Computed values

topaz-type Al2GeO4F2 by DFT (PBEsol) -> harmonic mean of the directional hole effective masses 2.103 m_e
ordered In0.5Ga0.5P0.75As0.25 [Pm, monoclinic] by DFT (PBE) -> harmonic mean of the directional hole effective masses 0.122 m_e
CuH4VO4 [P-1, triclinic] by r²SCAN+rVV10 -> harmonic mean of the directional hole effective masses 2.071 m_e, maximum atom-resolved spin moment 1.552 μ_B
SbTaCl8 [Cmmm, orthorhombic], at 2 GPa by optB88-vdW -> harmonic mean of the directional hole effective masses 1.163 m_e